BaCeO2I (space group Cmcm) / r2SCAN+U / ΔH$_f$ -3.12 eV per atom
Ba$_6$N$_3$Br$_2$Cl (space group P-3m1) / r2SCAN+rVV10 / ΔH$_f$ -1.55 eV per atom
PtRh$_4$Fe (space group P4/mmm) / DFT (r2SCAN) / ΔH$_f$ -0.05 eV per atom
GaPdYb (space group Pnma) / DFT (r2SCAN) / ΔH$_f$ -0.87 eV per atom